## K$_{2}$NaTlO$_{3}$ [P2$_{1}$/c]
r2SCAN results
main component V$_{zz}$ of the EFG tensor at Na: 0.94 ×10²¹ V/m²
η$_{Q}$(Na): 0.11
Na NQCC (absolute value): 2.37 MHz
Na NQR frequency ν$_{NQR}$ (highest line): 1.19 MHz
main component V$_{zz}$ of the EFG tensor at Tl: 34.2 ×10²¹ V/m²
η$_{Q}$(Tl): 0.72

## K$_{4}$IrO$_{6}$ [R-3c]
r2SCAN results
cell volume per atom: 17 Å³/atom

## RhTe$_{6}$Br$_{3}$ [R-3c]
r2SCAN+rVV10 results
mean Bader effective charge Q$_{B}$ of Rh: -0.12 e
mean Bader effective charge Q$_{B}$ of Te: 0.26 e
mean Bader effective charge Q$_{B}$ of Br: -0.49 e

## SrFe$_{2}$(SO$_{3}$)$_{4}$ [P2/m]
r2SCAN+U results
Curie–Weiss temperature: -50 K

## MnRu$_{2}$Ir$_{5}$ [I4/mmm]
r2SCAN results
CIE L*: 88
a*: 0.00
yellowness (b*): 1
colour coordinate C* (CIELAB): 1

## V$_{4}$Ni$_{5}$ [I4/mmm]
r2SCAN results
avg. Bader vol. (V): 10.6 Å^3
avg. Bader vol. (Ni): 12.4 Å^3

## CuAuTe$_{4}$ [P2/c]
r2SCAN+rVV10 results
elastic constant C$_{46}$: 1.5 GPa

## YbBiCl$_{6}$ [C2]
r2SCAN+rVV10 results
bulk modulus B: 12 GPa

## C$_{8}$H$_{10}$N$_{4}$O$_{2}$ [P2$_{1}$/c]
r2SCAN+rVV10 results
VB1–VB2 splitting: 0.00 eV

## Ca$_{4}$YIn$_{5}$ [P4/mmm]
r2SCAN results
main component V$_{zz}$ of the EFG tensor at Y: 3.17 ×10²¹ V/m²
η$_{Q}$(Y): 0.00

## Mg3Zn2Ga4 [C2/m]
r2SCAN results
nearest-neighbour bond length d(Zn–Ga): 2.48 angstrom
nearest-neighbour bond length d(Mg–Ga): 2.85 angstrom
nearest-neighbour bond length d(Mg–Zn): 2.89 angstrom

## CaSnP [P4/nmm]
r2SCAN+rVV10 results
avg. Bader vol. (Ca): 14.2 Å^3
avg. Bader vol. (Sn): 27.9 Å^3
avg. Bader vol. (P): 33.9 Å^3

## C5H10N7NaO2 [P-1]
r2SCAN+rVV10 results
elastic constant C$_{11}$: 40.4 GPa
elastic constant C$_{12}$: 12.2 GPa
elastic constant C$_{13}$: 19.9 GPa
elastic constant C$_{22}$: 38.9 GPa
elastic constant C$_{23}$: 20.8 GPa
elastic constant C$_{33}$: 43.3 GPa

## Y$_{2}$(CN$_{2}$)NBr [Cmmm]
r2SCAN results
energy above the ground-state hull: 0.0 meV per atom
crystal binding energy relative to isolated atoms: 6.00 eV/atom
mass per unit volume: 4.59 g/cc

## Ba$_{6}$Sb$_{3}$P [P2$_{1}$/c]
r2SCAN+rVV10 results
electron effective mass along a direction 12° from [100]: 0.29 mₑ
electron mass parallel to the b-axis: 0.35 mₑ
electron effective mass at 12° from the normal to the ab plane: 0.38 mₑ

## K$_{2}$Ag$_{2}$GeSe$_{4}$ [Fddd]
r2SCAN+rVV10 results
main component V$_{zz}$ of the EFG tensor at Ge: -1.12 ×10²¹ V/m²
η$_{Q}$(Ge): 0.11
Ge NQCC (absolute value): 5.30 MHz
Ge NQR frequency ν$_{NQR}$ (highest line): 0.883 MHz
main component V$_{zz}$ of the EFG tensor at Se: 29.7 ×10²¹ V/m²
η$_{Q}$(Se): 0.75